Computed values

PBEsol gives Sr<sub>2</sub>Ni<sub>3</sub> (P-3m1) a DOS within ~0.2 eV of E<sub>F</sub> of 0.870 states/eV per atom, a Hill shear modulus of 19.19 GPa, a Hill-averaged Young's modulus of 49.70 GPa, a C<sub>11</sub> of 127.3 GPa, a C<sub>12</sub> of 40.59 GPa and a C<sub>13</sub> of 7.09 GPa.

WC predicts that TiInBr<sub>6</sub> (R-3) (remark: doubtful: it includes the strain energy of another functional's geometry) has a formation energy from the elements of -1.1 eV/atom.